Simulation summary

rhombohedral Ba₄Pd₄Li₃CdZn₄ [R3m, #160] | DFT-PBEsol | stiffness matrix element C33 49.36 GPa | stiffness matrix element C44 11.01 GPa | Hill-averaged Poisson ratio 0.337 | longitudinal wave velocity of the polycrystalline aggregate 3.202 km/s | shear sound speed (polycrystalline) 1.588 km/s | Debye temperature derived from elastic moduli 183.9 K
hexagonal HfO (hafnium(II) oxide) [P6̄2m, #189] | DFT-PBEsol | stiffness matrix element C33 394.8 GPa | stiffness matrix element C44 147.1 GPa | Hill-averaged Poisson ratio 0.251 | longitudinal wave velocity of the polycrystalline aggregate 5.550 km/s | shear sound speed (polycrystalline) 3.200 km/s | Debye temperature derived from elastic moduli 458.8 K
tetragonal K₂ZrCl₄Br₂ [I4/m, #87] | DFT (r2SCAN) | stiffness matrix element C33 24.45 GPa | stiffness matrix element C44 6.82 GPa | Hill-averaged Poisson ratio 0.286 | longitudinal wave velocity of the polycrystalline aggregate 2.712 km/s | shear sound speed (polycrystalline) 1.486 km/s | Debye temperature derived from elastic moduli 158.6 K
rhombohedral TlVF₆ [R3̄, #148], on the lattice of TlCrF6 | DFT-PBEsol | stiffness matrix element C33 67.77 GPa | stiffness matrix element C44 11.52 GPa | Hill-averaged Poisson ratio 0.356 | longitudinal wave velocity of the polycrystalline aggregate 3.268 km/s | shear sound speed (polycrystalline) 1.546 km/s | Debye temperature derived from elastic moduli 217.1 K
hexagonal TaCuSi [P6₃/mmc, #194] | DFT (r2SCAN) | stiffness matrix element C33 254.2 GPa | stiffness matrix element C44 129.6 GPa | Hill-averaged Poisson ratio 0.282 | longitudinal wave velocity of the polycrystalline aggregate 5.633 km/s | shear sound speed (polycrystalline) 3.101 km/s | Debye temperature derived from elastic moduli 426.1 K
rhombohedral CdScSbS [R3m, #160] | DFT-PBEsol | stiffness matrix element C33 83.95 GPa | stiffness matrix element C44 5.49 GPa | Hill-averaged Poisson ratio 0.413 | longitudinal wave velocity of the polycrystalline aggregate 3.562 km/s | shear sound speed (polycrystalline) 1.370 km/s | Debye temperature derived from elastic moduli 150.1 K
rhombohedral Sc₄PtAg₂Ga [R3̄m, #166] | DFT-PBEsol | stiffness matrix element C33 185.3 GPa | stiffness matrix element C44 35.34 GPa | Hill-averaged Poisson ratio 0.337 | longitudinal wave velocity of the polycrystalline aggregate 4.563 km/s | shear sound speed (polycrystalline) 2.261 km/s | Debye temperature derived from elastic moduli 285.7 K
hexagonal BBr₃ (boron bromide) [P6₃/m, #176], at 8 GPa | PBEsol+D3 | stiffness matrix element C33 79.22 GPa | stiffness matrix element C44 15.53 GPa | Hill-averaged Poisson ratio 0.292
tetragonal AlB₄N₅ [I4̄, #82] | GFN1-xTB (tight binding) | stiffness matrix element C33 534.1 GPa | stiffness matrix element C44 261.2 GPa | Hill-averaged Poisson ratio 0.207 | empirically estimated Vickers hardness 32.84 GPa | longitudinal wave velocity of the polycrystalline aggregate 13.19 km/s | shear sound speed (polycrystalline) 8.021 km/s
Ru2CuNiAl4 [P4mm] | DFT-PBEsol | stiffness matrix element C33 205.7 GPa | stiffness matrix element C44 109.9 GPa | Hill-averaged Poisson ratio 0.325 | longitudinal wave velocity of the polycrystalline aggregate 6.241 km/s | shear sound speed (polycrystalline) 3.181 km/s | Debye temperature derived from elastic moduli 453.7 K
MgBePb2P4 [I-4] | DFT-PBEsol | stiffness matrix element C33 96.42 GPa | stiffness matrix element C44 39.84 GPa | Hill-averaged Poisson ratio 0.289 | longitudinal wave velocity of the polycrystalline aggregate 4.443 km/s | shear sound speed (polycrystalline) 2.420 km/s | Debye temperature derived from elastic moduli 281.9 K
tetragonal Ca₂Mo₂NO₅ [P4/mmm, #123] | DFT-PBEsol | stiffness matrix element C33 408.6 GPa | stiffness matrix element C44 61.17 GPa | Hill-averaged Poisson ratio 0.317 | longitudinal wave velocity of the polycrystalline aggregate 7.973 km/s | shear sound speed (polycrystalline) 4.130 km/s | Debye temperature derived from elastic moduli 602.5 K
tetragonal Pd₂B [I4/mcm, #140], on the lattice of Co2B | DFT (r2SCAN) | stiffness matrix element C33 1140 GPa | stiffness matrix element C44 130.2 GPa | Hill-averaged Poisson ratio 0.401 | longitudinal wave velocity of the polycrystalline aggregate 8.799 km/s | shear sound speed (polycrystalline) 3.581 km/s | Debye temperature derived from elastic moduli 589.1 K
rhombohedral Ni₂PdIn₄ [R3̄m, #166] | DFT (r2SCAN) | stiffness matrix element C33 112.4 GPa | stiffness matrix element C44 48.61 GPa | Hill-averaged Poisson ratio 0.400 | longitudinal wave velocity of the polycrystalline aggregate 3.812 km/s | shear sound speed (polycrystalline) 1.558 km/s | Debye temperature derived from elastic moduli 196.1 K
hexagonal InAlO₃ [P6₃/mmc, #194] | DFT-PBEsol | stiffness matrix element C33 318.1 GPa | stiffness matrix element C44 115.0 GPa | Hill-averaged Poisson ratio 0.299 | longitudinal wave velocity of the polycrystalline aggregate 7.434 km/s | shear sound speed (polycrystalline) 3.978 km/s | Debye temperature derived from elastic moduli 596.0 K
Ti2Si [I4/mcm] | DFT (r2SCAN) | stiffness matrix element C33 315.9 GPa | stiffness matrix element C44 133.3 GPa | Hill-averaged Poisson ratio 0.204 | longitudinal wave velocity of the polycrystalline aggregate 8.153 km/s | shear sound speed (polycrystalline) 4.973 km/s | Debye temperature derived from elastic moduli 656.9 K